Computed values

At the HSE06 ΔSCF on r2SCAN+rVV10 geometries level, a surface Al atom (bonded to 3 N, and to Br of the adsorbate; 1.8 Å below the adsorbate-free surface's top heavy atom) beside intact adsorbed HBr on AlN(0001) with 0.75 F per top-layer Al atom (coverage 1.00 per nm²) (remark: its lab check passed, but had no case like this; the slab has an unscreened polarization field; the slab's own field lowers the top's lines by roughly 0.55 eV against the substrate's; its calibration, in a metal, may not carry over; at best metastable, as a reacted form is lower; a bond of the surface opens) shows an Al 2p3/2 core ionization energy (relative to the vacuum level of the surface with no adsorbate, calibrated using one experimental peak) of 80.36 eV.